Calculated properties

(001) scheelite thorium germanate surface, slab thickness = 8.6 Å by r2SCAN → EA 2.52 eV
(110) cristobalite-like germanium diselenide surface in I$\bar{4}$2d, #122, slab thickness = 12.2 Å by HSE06@PBE → EA 4.35 eV
(010) BaPbSn$_{2}$S$_{4}$ surface in C2/m, #12, slab thickness = 6.3 Å by PBEsol → EA 3.26 eV
ordered Sc$_{2}$Se$_{0.5}$S$_{2.5}$, atomically thin sheet by LDA (remark: doubtful) → EA 5.58 eV
(110) ordered Ge$_{0.5}$Si$_{0.5}$O$_{2}$ surface in I4$_{1}$md, #109, slab thickness = 6.5 Å by PBEsol → EA 5.46 eV
SnPtS$_{2}$Se$_{2}$, atomically thin sheet by HSE06@PBE → EA 4.45 eV
(010) yellow-phase cesium lead triiodide surface, slab thickness = 4.8 Å by HSE06@PBE → EA 2.61 eV
(11$\bar{2}$0) lanthanum yttrium oxide surface in P3m1, #156, slab thickness = 7.6 Å by HSE06@PBE → EA 1.10 eV
cuprite (copper(I) oxide), (111) slab, slab thickness = 9.8 Å by PBEsol → EA 4.31 eV; vs measured: Cu2O (Pn-3m): electron affinity = 3.1 eV (approximate value)
SnSSe in C2/m, #12, atomically thin sheet, 1L by rev-vdW-DF2 → EA 5.51 eV
orthorhombic Bi2Se3 in Pnma, (100) surface, 5.8 Å film by PBE+D3(BJ) → EA 4.48 eV
NaAuO2 in C2/m, (100) surface, 11.9 Å film by PBE → EA 4.63 eV
(001) PtSnSe surface in P2$_{1}$3, #198, slab thickness = 12.7 Å by HSE06 → EA 4.60 eV
(11$\bar{2}$0) MgIn$_{2}$N$_{2}$ surface in R$\bar{3}$m, #166, slab thickness = 8.3 Å by PBE → EA 4.15 eV
(110) anatase-type zirconium dioxide surface, slab thickness = 4.2 Å by LDA → EA 2.79 eV; vs measured: ZrO2 (phase not stated): electron affinity = 2.5 eV
(11$\bar{2}$0) ordered In$_{0.5}$Ga$_{0.5}$As surface in P3m1, #156, slab thickness = 10.5 Å by HSE03 → EA 3.99 eV
TiSn2S4Se2 in Cm, sheet, 1 layer by rVV10 (remark: doubtful) → EA 5.86 eV
(11$\bar{2}$0) ordered InP$_{0.5}$Sb$_{0.5}$ surface in P3m1, #156, slab thickness = 4.4 Å by WC → EA 3.50 eV
(11$\bar{2}$0) AgInGe$_{2}$O$_{6}$ surface in R$\bar{3}$, #148, slab thickness = 7.8 Å by PBEsol → EA 5.44 eV
Ga2TeS, sheet by HSE06 (remark: doubtful) → EA 3.68 eV
ordered Mo$_{0.5}$W$_{0.5}$Te$_{2}$ in C2/m, #12, atomically thin sheet, 1L by LDA → EA 4.10 eV
Sr2ZrTiO6 in I4/m, (100) surface, 8.4 Å film by PBEsol → EA 3.13 eV
(11$\bar{2}$0) ordered Ge$_{0.25}$Si$_{0.75}$ surface in P3m1, #156, H-passivated thin film, t = 5.8 Å by PBEsol → EA 3.06 eV
ordered Bi$_{2}$Se$_{0.5}$Te$_{2.5}$ in P2/m, #10, atomically thin sheet, number of layers: 2 by PBE+D3 → EA 4.42 eV